formula  symmetry  case  method  remark  result
trigonal SrBa2S3  P-3m1  -  LDA  -  wavenumber of the lowest-lying optical phonon at the Brillouin zone centre (negative if imaginary) 71.15 cm⁻¹; mean high-frequency relative permittivity 5.136; long-wavelength refractive index n∞ averaged over polarisation directions 2.266; birefringence n∥ − n⊥ relative to the optic axis 0.005
MgCd2Nd  Fm-3m  -  HSE06  -  volume 25.9 Å³/atom
Sc4Al3  P6/mmm  -  WC  -  density of states within about 0.2 eV of the Fermi energy 1.288 states/eV per atom
SnSi2  Imm2  on the lattice of GeSi2  HSE06  -  calculated smallest valence-to-conduction band gap at the same k-point 0.891 eV
Ag5Sn  P-62m  +1% biaxial strain in the (0001) plane  HSE06  -  density of states within about 0.2 eV of the Fermi energy 0.283 states/eV per atom; average in-plane stress (tensile positive) 1.435 GPa
CoGa2  P4/mmm  -  HSE06  -  formation energy from the elements -0.11 eV atom⁻¹
tetragonal CuAg2SiTe4  I-42m  -  LDA  -  density of states within about 0.2 eV of the Fermi energy 0.506 states/eV per atom
Cs2ZrCl6  P-3m1  -  r2SCAN  -  mean high-frequency relative permittivity 2.912; long-wavelength refractive index n∞ averaged over polarisation directions 1.706; birefringence n∥ − n⊥ relative to the optic axis -0.026
trigonal W2InScO8  P-3m1  at 8 GPa  HSE06  -  calculated Eg 3.06 eV
monoclinic GeBiTe2Se  C2  (001) in-plane biaxial strain of +1%  DD-r²SCANH  -  calculated Eg 0.75 eV
monoclinic Hf3Se4Te2  C2/m  -  rVV10  -  volume 28.0 Å³/atom
orthorhombic CdMgSeS  Pmm2  (001) in-plane biaxial strain of -1.5%  HSE06  -  calculated Eg 1.60 eV
half-Heusler TiCoSb  F-43m  -  LDA  -  CBM effective mass 2.09 mₑ
alpha-CO  P213  at 0.5 GPa  PET-OMat-S+D3(BJ) (machine-learned potential)  -  wavenumber of the lowest-lying optical phonon at the Brillouin zone centre (negative if imaginary) 93.93 cm⁻¹
ScTiZr6Cu4  I4mm  -1.2% biaxial strain in the (001) plane  HSE06  -  density of states within about 0.4 eV of the Fermi energy 0.451 states/eV per atom; strain energy 2.580 meV/atom; average in-plane stress (tensile positive) -1.836 GPa
BaAg2SiSe4  I222  -  SevenNet-0 (machine-learned potential)  -  wavenumber of the lowest-lying optical phonon at the Brillouin zone centre (negative if imaginary) 31.04 cm⁻¹
monoclinic MnC2N2SeS  Cm  -  PBEsol+DMFT  not the ground state  maximum long-time d-shell magnetic moment in the paramagnetic phase 4.752 μ_B; max. instantaneous d moment 4.778 μ_B
orthorhombic ScZrLa2Ge2  Immm  -  PET-OMAD-S (machine-learned potential)  -  volume 24.6 Å³/atom
monoclinic Ca5SrP3At3  Cm  at 3 GPa  r2SCAN  -  wavenumber of the lowest-lying optical phonon at the Brillouin zone centre (negative if imaginary) 59.34 cm⁻¹; mean high-frequency relative permittivity 5.931; long-wavelength refractive index n∞ averaged over polarisation directions 2.435
monoclinic GaInS2  P2_1/m  -  MACE-MPA-0 (machine-learned potential)  -  wavenumber of the lowest-lying optical phonon at the Brillouin zone centre (negative if imaginary) 29.25 cm⁻¹
rhombohedral FeRbF6  R-3m  -  B3LYP  without LO-TO splitting  highest optical phonon frequency at Γ 667 cm⁻¹
tetragonal Ag8Ni  I4/mmm  -  r2SCAN  -  volume 16.5 Å³/atom
rhombohedral Hg4S3Se  R3m  -  PBEsol  -  volume 26.2 Å³/atom
monoclinic Mg2TeS  Cm  -  r2SCAN  -  average bond length from Te to its 4 closest atoms 2.773 Å; average bond length from S to its 4 closest atoms 2.486 Å
KBrF2  P63/mmc  -  BEEF-vdW  -  CBM effective mass 1.12 mₑ
AgAl3As2Te2  P-4m2  -0.8% biaxial strain in the (100) plane  PBEsol  -  volume 25.9 Å³/atom
orthorhombic AuPdAgMg  Pmmm  -  rMS-RPBEl  -  formation energy from the elements -0.48 eV atom⁻¹
triclinic RuLaBa2O6  P-1  +1% biaxial strain in (100), no Poisson relaxation  rev-vdW-DF2  not the ground state; doubtful: the gap is so narrow that the bands may be crossed or inverted  calculated Eg 0.12 eV
tetragonal Fe4TiS4  I4/m  -  r2SCAN  doubtful  density of states within about 0.4 eV of the Fermi energy 0.421 states/eV per atom; spin polarization near EF -55.98 %; highest Γ-point phonon frequency of the simulation cell 353.4 cm⁻¹; largest local magnetic moment (spin contribution) 3.103 μ_B; mixing energy relative to Ti5S4 and Fe5S4 in the I4/m structure -2.492 meV/atom
tetragonal AgRuMo  I4mm  -  HSE06  -  volume 15.7 Å³/atom
tetragonal ZnCa4O5  I4  +3.6% [001]/[110] shear strain  HSE06  -  calculated smallest valence-to-conduction band gap at the same k-point 4.836 eV; strain energy 4.013 meV/atom; shear stress 2.735 GPa
AlNbO4  Pnc2  +1.6% uniaxial strain along [100]  SevenNet-0 (machine-learned potential)  -  volume 10.6 Å³/atom